First-principles data

1. monoclinic HfO2, C_O–C_O pair, charge +1, at a 3-fold site of O, C1 symmetry: r2SCAN bond length C-C (at the defect) 1.300 Å, net spin moment 1 μB
2. 4H-SiC, C_i defect, 4H polytype, charge 0, Cs symmetry: HSE06 at r2SCAN's lattice (remark: the ground state's spin is unsure) bond length C-C (at the defect) 1.359 Å